compound; symmetry; method; remark; formation energy referenced to the I-43m phases of Sr4In6O12Te and Cd4In6O12Te [meV/atom]
Sr2Cd2In6O12Te; Fmm2; r2SCAN; doubtful: the cell and its end members may not have kept one structure; 0.374